{"formula": "Hf₃TaFe₈", "sg": "R3m", "xc": "DFT (r2SCAN)", "formation energy [eV/atom]": -0.21}
{"formula": "Hf₂ZrRhAu₂Al₃", "sg": "Amm2", "xc": "DFT (r2SCAN)", "quadrupole coupling size (Zr) [MHz]": 23.0, "highest NQR line (Zr) [MHz]": 6.38, "field gradient Vzz (Rh) [×10²¹ V/m²]": -6.13, "field gradient's asymmetry (Rh)": 0.05}